Simulation summary

crystal & symmetry & functional & lowest optical phonon at the zone centre (negative if imaginary) [cm⁻¹] \\
\hline
PoSe2 & C2/m & r²SCAN+D3(BJ) & 22.00 \\